compound, space group, system, theory, remark, result
N_O in a-Ga₂O₃, -, "at an O site originally bonded to Ga at 1.82 Å, Ga at 1.91 Å, Ga at 1.95 Å", r²SCAN, "a learned potential made the glass; not checked against measurements, and a related check on crystals missed; one site in one model", (−/+) transition level above the valence band 1.42 eV
the gas-phase ion-pair formation e⁻ + Si2 → Si⁺ + Si⁻ + e⁻, -, parent molecule: disilicon, CCSD(T)//ωB97X-D3(BJ), not checked against measurements, thermodynamic threshold energy at 0 K 9.92 eV
gas-phase dissociation GeMe3(OiPr) → GeMe3 + OiPr, -, -, PBE0-D3(BJ)//ωB97X-D3(BJ), not checked against measurements, bond dissociation energy D_0 3.87 eV
a-InGaZnO (In:Ga:Zn = 2:2:1), -, "O atom (bonded to 1 In, 1 Ga and 1 Zn at 1.89 to 2.05 Å), defect-free, quenched sample 8", HSE06 on r2SCAN geometries, such values missed their lab check; a learned potential made the glass, NQCC C_Q for ¹⁷O 4.37 MHz
adsorbed layer of PF₃ on Si-terminated Mo₅Si₃(110), -, 1.01 nm² cell, r2SCAN+rVV10//rev-vdW-DF2, not checked against measurements, "adsorption energy per adsorbate averaged over the adlayer, 1.0 per square nanometre, negative if bound -1.50 eV; adsorption energy per adsorbate averaged over the adlayer, 2.0 per square nanometre, negative if bound -1.51 eV; adsorption energy per adsorbate averaged over the adlayer, 3.0 per square nanometre, negative if bound -1.52 eV; adsorption energy per adsorbate averaged over the adlayer, 4.0 per square nanometre, negative if bound -1.23 eV"
gas-phase dissociative ionization e⁻ + Y(EtCp)3 → Y(EtCp)2 + EtCp⁺ + 2 e⁻, -, -, B2GP-PLYP-D3(BJ)//ωB97X-D3(BJ), not checked against measurements; a ground state's spin is unsure, thermodynamic threshold energy at 0 K 12.06 eV
amorphous InGaZnO4 of low density (5.24 g/cm³), -, "O atom (bonded to 1 In and 3 Zn; 3.17 Å from the defect) at an O vacancy holding one H (charge -1; as H on metal; the missing O was bonded to 2 Ga and 1 Zn; nearest metals Ga at 2.0 Å, Ga at 2.2 Å, In at 2.6 Å, Zn at 2.6 Å and Ga at 3.3 Å)", HSE06 on r2SCAN geometries, "such values missed their lab check; a learned potential made the glass; it may ionize in a larger cell; metals trap two of the electrons, and in HSE06 such forms are almost never as stable as charge +1", NQCC C_Q for ¹⁷O -1.49 MHz
Zr3Cu4Si6, I4/mmm, r2SCAN structure, GGA-PBEsol, -, "resistivity–mean free path product for transport along a, constant-λ approximation 18.9 ×10⁻¹⁶ Ω m²; ρ₀λ product along c (constant mean free path approximation) 52.3 ×10⁻¹⁶ Ω m²; resistivity times electron mean free path (same λ for all states, from the directional mean of the conductivity) 24.1 ×10⁻¹⁶ Ω m²"
"amorphous MoO₃ with an OH density of 4.1 nm⁻², as a model of native Mo oxide", -, "reaction Ru(C6H6)(chd) → C12H13Ru* + H* (by C-H scission; Ru(C6H6)(chd) = (benzene)(1,3-cyclohexadiene)ruthenium), 1.46 nm² cell, gas at 10 Pa", transition-state theory on rev-vdW-DF2//r2SCAN+rVV10, this method missed its lab check on sticking probabilities; a lower path may exist; an upper limit; its electronic state is in doubt; one patch of a glass that a learned potential made; with estimated vibrations, "log10 of the first-order rate constant for reaction of the adsorbed species, in s⁻¹, at 250 °C -0.1"
FeB-type HfSi, "Pnma, No. 62", "averaged over orientations, single crystal with fully diffuse surfaces", RPBE + a Boltzmann size-effect model, not checked against measurements; its bulk resistivity comes from a calculation that missed its lab check, "film resistivity ρ at t = 5 nm, T = 295 K 49.2 μΩ·cm; film resistivity ρ at t = 10 nm, T = 295 K 35.5 μΩ·cm; film resistivity ρ at t = 20 nm, T = 295 K 27.9 μΩ·cm; film resistivity ρ at t = 50 nm, T = 295 K 23.2 μΩ·cm"
bare monoclinic HfO2(001), -, "ordered monolayer of the thiol C11H24S (R-SH → RS* + H*, R = undecyl, H* on a surface anion)", BEEF-vdW on rev-vdW-DF2 geometries, "this kind of calculation missed its lab check; at one density or more, includes a rearrangement of the surface", "surface coverage giving the lowest energy per molecule, out of 2.53 and 3.79 2.53 molecules/nm²"
rs-Al₀.₇₅Sc₀.₂₅N doped with 6.25 cat.% Be and compensated by V_N on 2.08% of the N sites, -, "stress-free, one quasi-random Al33Sc12Be3N47 cell", GGA-PBEsol, the same calculation in r2SCAN+rVV10 missed its lab check, ΔE relative to wurtzite 78.3 meV per formula unit
a-InGaZnO (In:Ga:Zn = 2:1:2), -, "O atom (bonded to 2 In, 1 Ga and 1 Zn; 3.00 Å from the defect) at an O vacancy holding two H (charge +2; as one H on metal and a hydroxyl; the missing O was bonded to 3 In and 1 Ga; nearest metals Ga at 1.8 Å, In at 2.3 Å, In at 2.5 Å, In at 2.5 Å and Ga at 3.6 Å)", r²SCAN, such values missed their lab check; a learned potential made the glass, NQCC C_Q for ¹⁷O 2.56 MHz; electric field gradient asymmetry parameter 0.44
perovskite BaZrO3 with 6 Ca for Ba in 8 formula units, -, "one quasi-random cell, stress-free, space group P42mc, pseudocubic axes a ≤ b ≤ c", r2SCAN+rVV10, "not checked against measurements; the perovskite cell's tilts and polarity may come from its cation order; the cell is polar, so this may be a frozen ferroelectric's response; includes local shifts around the defects", ionic polarization calculated from formal charges 15.8 μC cm⁻²
gaseous WO2I2, -, name: diiododioxotungsten, binary-encounter-Bethe (BEB) theory on Hartree-Fock orbitals with an ωB97M-V threshold, not checked against measurements; Hartree-Fock's electronic state may differ from DFT's, Maxwellian EII rate coefficient at kT_e = 2 eV 3.8e-16 m³/s; Maxwellian EII rate coefficient at kT_e = 3 eV 3.3e-15 m³/s; Maxwellian EII rate coefficient at kT_e = 5 eV 2.2e-14 m³/s; Maxwellian EII rate coefficient at kT_e = 10 eV 1.1e-13 m³/s
zinc-blende GaP, "F4̄3m, No. 216", "H–Cd complex (Hᵢ–Cd(Ga)), charge 0, C3v symmetry, local vibrational mode: the 4th highest of 4, mostly of atoms other than the defect's H, in a phonon gap", r²SCAN, -, squared amplitude of the normalized mass-weighted eigenvector on a P atom 1.40 Å from the defect H 0.66; largest single-atom fractional contribution to the kinetic energy of the mode among 3 nearby gallium atoms 0.08; squared amplitude of the normalised mass-weighted eigenvector on a nearby Ga atom (2nd largest value among 3 such atoms) 0.06; squared amplitude of the normalized mass-weighted eigenvector on a nearby Ga atom (3rd largest value among 3 such atoms) 0.05
a Si dangling bond (backed by two Si and one Ge) near the interface of HfO2/SiO2 on Si0.5Ge0.5(001) strained to Si, -, "0.6 Å into the Si0.5Ge0.5 from interface 4, the lower (001) face of Si0.5Ge0.5 against SiO2, total charge 0, reaction: Si• + H2 → Si-H + H", r2SCAN+rVV10 + transition-state theory with a kT/h prefactor, "one path at one site in one model; the released atom ends up bonded, not free; the same calculation in HSE06 missed its lab check", log10(kf/s⁻¹) with zero-point energy correction at 125 °C 2.5; log10(kf/s⁻¹) with zero-point energy correction at 400 °C 7.0
dissociative attachment process e + HfF₂Cl → F + HfFCl⁻ in the gas phase, -, -, r2SCAN-D4//ωB97X-D3(BJ), not checked against measurements, thermodynamic threshold energy at 0 K 5.93 eV
the reaction SiCl2CH3* → CH3* + SiCl2* on Si-terminated TaSi2(10-12), -, -, rev-vdW-DF2, this method missed its lab check, forward activation barrier from the adsorbed reactant 0.80 eV
a-InGaZnO (In:Ga:Zn = 2:1:3), -, "Zn atom (neighbours O at 1.91, 1.97 and 2.08 Å; H at 1.61 Å; nearest metal Zn at 3.03 Å; 1.61 Å from the defect) at an O vacancy holding one H (charge -1; as H on metal; the missing O was bonded to 2 In and 1 Zn; nearest metals Zn at 1.8 Å, In at 2.1 Å, In at 2.3 Å, In at 3.3 Å and In at 3.4 Å)", r²SCAN, "not checked against measurements; a learned potential made the glass; metals trap two of the electrons, and in HSE06 such forms are almost never as stable as charge +1; includes a lasting rearrangement of the glass; without the cell's charged background, about 0.2 eV higher per unit of positive charge; with the core hole its sign may differ", initial-state Zn 1s core-level binding energy shift relative to the Zn average in the defect-free film 0.71 eV; defect-induced initial-state shift in the Zn 1s binding energy of the same atom 0.79 eV
gas-phase C₂F₃ fragmenting into CF₂C and atomic fluorine, -, parent molecule: trifluorovinyl radical, CCSD(T)//ωB97X-D3(BJ), not checked against measurements, bond dissociation energy D_0 4.37 eV
ZrSi₂, "Cmcm, No. 63", chlorine displaced off-center from the zirconium lattice site, GGA-PBEsol, not checked against measurements, "formation energy above that of the most favorable Cl site, at the Zr-rich extreme where the formation energy of a native defect falls to zero 5.26 eV; formation energy above that of the most favorable Cl site, at the Si-rich extreme where the formation energy of a native defect falls to zero 0.00 eV; defect formation energy relative to the lowest-energy Cl site, with chemical potentials halfway between their extremes 2.53 eV"
O absorbed interstitially just under the (110) surface of Rh, -, "1.6 O atoms/nm², most stable site 2.15 to 4.3 Å deep", rev-vdW-DF2, this method missed its lab check on pure metals, ΔE_abs of O vs. gas-phase H₂O − H₂ (negative = exothermic) 3.49 eV; energy relative to adsorbed O 3.38 eV
bare Ru(0001), -, "reaction Ru(chd)(CO)3 → Ru(chd)(CO)2* + CO* (Ru(chd)(CO)3 = tricarbonyl(1,3-cyclohexadiene)ruthenium) at a full inhibitor layer of trimethoxy(propyl)silane (bound by Si(nPr)(OMe)3 → SiC6H15O3* + ½ H2; 1.9 per nm²), less one molecule per cell,, 1.57 nm² cell", rev-vdW-DF2//r2SCAN+rVV10, not checked against measurements, "reaction energy to the adsorbed products, relative to the separated reactants -3.83 eV"